Computed values

Ta2Sn2S6TeSe [P3m1] | rVV10 | atomic volume 23.4 A^3/atom